DFT results

B11 TiAu (P4/nmm)
functional: HSE06
density of electronic states g(E) within roughly 0.4 eV on either side of the Fermi level: 0.382 states/eV per atom

PbCd2Sn2SeTe4 (Cmmm)
functional: vdW-DF
density of electronic states g(E) within roughly 0.4 eV on either side of the Fermi level: 0.167 states/eV per atom

Hf2Ge (I4/mcm), substitutional Ir impurity at the Hf site (Ir(Hf)), sublattice concentration 1/16
functional: LDA
density of electronic states g(E) within roughly 0.4 eV on either side of the Fermi level: 0.528 states/eV per atom

Cu8Te3SeS4 (P1)
functional: WC
density of electronic states g(E) within roughly 0.4 eV on either side of the Fermi level: 0.246 states/eV per atom

RuMo3 (Pm-3n), substitutional Ag impurity at the Ru site (Ag(Ru)), sublattice concentration 1/8
functional: PBEsol
density of electronic states g(E) within roughly 0.4 eV on either side of the Fermi level: 1.050 states/eV per atom

AlGa4Au3Y2 (C222), substitutional Zn impurity at the Ga site (Zn(Ga)) (site 3 of 3), sublattice concentration 1/12
functional: HSE06
density of electronic states g(E) within roughly 0.4 eV on either side of the Fermi level: 0.325 states/eV per atom

ZnSc4N3 (P63/mmc), substitutional Fe impurity at the Zn site (Fe(Zn)), 25% Fe doping
functional: r²SCAN+rVV10
density of electronic states g(E) within roughly 0.4 eV on either side of the Fermi level: 0.349 states/eV per atom
largest on-site spin moment: 2.996 μB

HfZr3C2N2 (Pmm2), Mo substituting for Zr (site 3 of 3), 1 in 12
functional: vdW-DF-cx
density of electronic states g(E) within roughly 0.4 eV on either side of the Fermi level: 0.267 states/eV per atom

Zr2PtSi2 (P4/mbm)
functional: LDA
density of electronic states g(E) within roughly 0.4 eV on either side of the Fermi level: 0.460 states/eV per atom

GdCd2 (P6/mmm), Lu substituting for Gd, 8.33% Lu
functional: PBEsol+SOC
density of electronic states g(E) within roughly 0.4 eV on either side of the Fermi level: 1.373 states/eV per atom
cell spin magnetic moment: 80.92 μB
largest on-site spin moment: 6.850 μB
largest absolute orbital contribution to an atom's magnetic moment: 0.099 μB

CoCrP2 (P21/m)
functional: HSE06
density of electronic states g(E) within roughly 0.4 eV on either side of the Fermi level: 0.360 states/eV per atom
Voigt–Reuss–Hill shear modulus: 135.6 GPa
E_VRH: 338.2 GPa
Hill-averaged Poisson ratio: 0.247

Ga3MnY2 (P63/mmc), substitutional Cu impurity at the Mn site (Cu(Mn)), 25% Cu doping
functional: PBEsol
density of electronic states g(E) within roughly 0.4 eV on either side of the Fermi level: 0.694 states/eV per atom
spin polarization near the Fermi level: -17.51 %
cell spin magnetic moment: 6.043 μB
largest on-site spin moment: 2.790 μB